DFT results

crystal	space group	functional	result
ordered Sr0.625Ca0.375Te	R-3m	r2SCAN+rVV10	single-axis rms displacement u_rms (Sr, 298 K) 0.107 angstrom; single-axis rms displacement u_rms (Ca, 298 K) 0.113 angstrom; single-axis rms displacement u_rms (Te, 298 K) 0.103 angstrom
BaBi2F12	P-1	r2SCAN+rVV10	single-axis rms displacement u_rms (Ba, 298 K) 0.114 angstrom; single-axis rms displacement u_rms (Bi, 298 K) 0.103 angstrom; single-axis rms displacement u_rms (F, 298 K) 0.140 angstrom
wurtzite MgSe	P63mc	r2SCAN+rVV10	single-axis rms displacement u_rms (Mg, 298 K) 0.125 angstrom; single-axis rms displacement u_rms (Se, 298 K) 0.116 angstrom
MnS3Sr2	Pnma	r2SCAN	single-axis rms displacement u_rms (Sr, 298 K) 0.100 angstrom; single-axis rms displacement u_rms (Mn, 298 K) 0.097 angstrom; single-axis rms displacement u_rms (S, 298 K) 0.099 angstrom
HoHO	F-43m	r2SCAN	single-axis rms displacement u_rms (Ho, 298 K) 0.060 angstrom; single-axis rms displacement u_rms (O, 298 K) 0.072 angstrom; single-axis rms displacement u_rms (H, 298 K) 0.129 angstrom
Al8EuFe4	I4/mmm	r2SCAN	single-axis rms displacement u_rms (Eu, 298 K) 0.070 angstrom; single-axis rms displacement u_rms (Fe, 298 K) 0.066 angstrom; single-axis rms displacement u_rms (Al, 298 K) 0.077 angstrom
RbKNa2S2	P4mm	r2SCAN+rVV10	single-axis rms displacement u_rms (Rb, 298 K) 0.142 angstrom; single-axis rms displacement u_rms (K, 298 K) 0.164 angstrom; single-axis rms displacement u_rms (Na, 298 K) 0.131 angstrom; single-axis rms displacement u_rms (S, 298 K) 0.121 angstrom
Cl2Cu2O	Fddd	r2SCAN	single-axis rms displacement u_rms (Cu, 298 K) 0.111 angstrom; single-axis rms displacement u_rms (O, 298 K) 0.108 angstrom; single-axis rms displacement u_rms (Cl, 298 K) 0.144 angstrom
CdRbTbTe3	Cmcm	r2SCAN+rVV10	single-axis rms displacement u_rms (Rb, 298 K) 0.170 angstrom; single-axis rms displacement u_rms (Tb, 298 K) 0.117 angstrom; single-axis rms displacement u_rms (Cd, 298 K) 0.133 angstrom; single-axis rms displacement u_rms (Te, 298 K) 0.119 angstrom
NaBr·2H2O	P21/c	r2SCAN+rVV10	single-axis rms displacement u_rms (Na, 298 K) 0.174 angstrom; single-axis rms displacement u_rms (O, 298 K) 0.182 angstrom; single-axis rms displacement u_rms (H, 298 K) 0.238 angstrom; single-axis rms displacement u_rms (Br, 298 K) 0.174 angstrom
α-FeP4	P21/c	r2SCAN	single-axis rms displacement u_rms (Fe, 298 K) 0.051 angstrom; single-axis rms displacement u_rms (P, 298 K) 0.059 angstrom
NiO2Rb2	I4/mmm	r2SCAN+U	single-axis rms displacement u_rms (Rb, 298 K) 0.140 angstrom; single-axis rms displacement u_rms (Ni, 298 K) 0.128 angstrom; single-axis rms displacement u_rms (O, 298 K) 0.149 angstrom
GdRbS2	R-3m	r2SCAN+rVV10	single-axis rms displacement u_rms (Rb, 298 K) 0.121 angstrom; single-axis rms displacement u_rms (Gd, 298 K) 0.084 angstrom; single-axis rms displacement u_rms (S, 298 K) 0.091 angstrom
I6O18PtRb2	R-3	r2SCAN	single-axis rms displacement u_rms (Rb, 298 K) 0.129 angstrom; single-axis rms displacement u_rms (Pt, 298 K) 0.083 angstrom; single-axis rms displacement u_rms (I, 298 K) 0.095 angstrom; single-axis rms displacement u_rms (O, 298 K) 0.128 angstrom
2H epsilon-GaSe	-	r2SCAN+rVV10	single-axis rms displacement u_rms (Ga, 298 K) 0.107 angstrom; single-axis rms displacement u_rms (Se, 298 K) 0.103 angstrom
O3TiY	Cc	r2SCAN+U	single-axis rms displacement u_rms (Y, 298 K) 0.064 angstrom; single-axis rms displacement u_rms (Ti, 298 K) 0.069 angstrom; single-axis rms displacement u_rms (O, 298 K) 0.075 angstrom
Be5Pt	F-43m	r2SCAN	single-axis rms displacement u_rms (Pt, 298 K) 0.050 angstrom; single-axis rms displacement u_rms (Be, 298 K) 0.075 angstrom
RbY3F10	Fm-3m	r2SCAN	single-axis rms displacement u_rms (Rb, 298 K) 0.117 angstrom; single-axis rms displacement u_rms (Y, 298 K) 0.069 angstrom; single-axis rms displacement u_rms (F, 298 K) 0.103 angstrom
Br2CO3Pb2	P4/mbm	r2SCAN	single-axis rms displacement u_rms (Pb, 298 K) 0.155 angstrom; single-axis rms displacement u_rms (C, 298 K) 0.110 angstrom; single-axis rms displacement u_rms (O, 298 K) 0.137 angstrom; single-axis rms displacement u_rms (Br, 298 K) 0.149 angstrom
CuGeP3Si	Cm	r2SCAN	single-axis rms displacement u_rms (Cu, 298 K) 0.090 angstrom; single-axis rms displacement u_rms (Ge, 298 K) 0.078 angstrom; single-axis rms displacement u_rms (Si, 298 K) 0.077 angstrom; single-axis rms displacement u_rms (P, 298 K) 0.078 angstrom
CaO2	Immm	r2SCAN	single-axis rms displacement u_rms (Ca, 298 K) 0.082 angstrom; single-axis rms displacement u_rms (O, 298 K) 0.095 angstrom
KSScSe	R3m	r2SCAN	single-axis rms displacement u_rms (K, 298 K) 0.120 angstrom; single-axis rms displacement u_rms (Sc, 298 K) 0.091 angstrom; single-axis rms displacement u_rms (Se, 298 K) 0.089 angstrom; single-axis rms displacement u_rms (S, 298 K) 0.090 angstrom
RbMnF4·H2O	C2/c	r2SCAN+U	single-axis rms displacement u_rms (Rb, 298 K) 0.156 angstrom; single-axis rms displacement u_rms (Mn, 298 K) 0.115 angstrom; single-axis rms displacement u_rms (O, 298 K) 0.155 angstrom; single-axis rms displacement u_rms (H, 298 K) 0.200 angstrom; single-axis rms displacement u_rms (F, 298 K) 0.156 angstrom
F5Pd	C2/c	r2SCAN+rVV10	single-axis rms displacement u_rms (Pd, 298 K) 0.104 angstrom; single-axis rms displacement u_rms (F, 298 K) 0.139 angstrom